Simulation summary

amorphous InGaZnO4 (quenching rate = 3 K/ps) with one O atom replaced by Cl, first coordination shell of the O site before defect formation: Ga 1.88 Å, Zn 2.02 Å, Zn 2.10 Å, In 2.29 Å
functional: HSE06
remark: a learned potential made the glass; not checked against measurements; one site in one model; includes a lasting rearrangement of the glass
transition level below conduction band (+1/-1): -0.95 eV